Simulation summary

[GGA-PBE] B20 CoGe [#198], at 15 gigapascals (remark: without LO-TO splitting): highest zone-center phonon = 321 cm⁻¹
[GGA-PBEsol] K2Zn6O7 [#136] (remark: doubtful: the cells may differ in a second way, such as a distortion that only some of them made, so their differences needn't come from the stated change): hole mass (harmonic mean over directions) = 1.073 m_e
[GGA-PBE] Pt2Au2CdGe [P-6m2], at 1.5 GPa: lattice constant a = 4.609 Å, lattice constant c = 5.610 Å, density = 15.59 g/cm³, mean distance to the nearest neighbour = 2.708 Å, shortest distance from Cd to its first shell of neighbours = 2.661 Å, longest distance from Cd to its first shell of neighbours = 3.007 Å
[MACE-MPA-0 (machine-learned potential)] WTaGe2Si2 [#99]: bulk modulus = 175 GPa
[WC] AgBiV4O12 [#2] (remark: doubtful: it includes the strain energy of another functional's geometry): formation energy = -2.03 eV per atom
[DFT-LDA] ScGaO3 [#155]: calculated smallest direct gap = 3.572 eV
[GGA-PBE] LiHg2Si2 [P4/mbm]: formation energy = 0.21 eV per atom
[MEAM (force field)] rock-salt TiN [#225], +1.5% (001) biaxial strain, out-of-plane dimension fixed: lowest optical phonon at the zone centre (negative if imaginary) = 437.3 cm⁻¹
[MACE-MPA-0 (machine-learned potential)] La2BiFeO6 [#148]: volume = 14.9 Å³ per atom
[GGA-PBE] PtAg3 [#221] (remark: doubtful): density = 12.61 g/cm³
[HSEsol] VSe2 [P-3m1], +2.25% biaxial strain in the (0001) plane: magnetic moment = 0.00 μB per atom
[AM05] ordered Sc0.5In0.5N [#166]: electron effective mass = 0.69 electron masses
[SevenNet-l3i5 (machine-learned potential)] ordered PbZr0.5Ti0.5O3 [#123] (remark: without LO-TO splitting): highest zone-center phonon = 720 cm⁻¹
[GGA-PBE] ST12 Ge: lattice constant a = 6.017 Å, lattice constant c = 7.165 Å, density = 5.579 g/cm³, mean distance to the nearest neighbour = 2.521 Å, shortest distance from Ge to its first shell of neighbours = 2.521 Å, longest distance from Ge to its first shell of neighbours = 2.552 Å; vs expt.: a = 5.93, c = 6.98 Å (st12), density 5880 kg/m³ (γ, tP12, metastable, decompressed from high pressure)
[PBE+D3(BJ)] ordered W0.5Mo0.5Se0.25Te1.75 [#6], (001) in-plane biaxial strain of +1%: density of states within about 0.4 eV of the Fermi level = 0.333 states/eV per atom, energy relative to the unstrained cell = 2.270 meV/atom, mean in-plane stress, positive in tension = 1.480 GPa
[GGA-PBE] IrRhNiAl3 [P4mm]: density of states within about 0.2 eV of the Fermi level = 0.440 states/eV per atom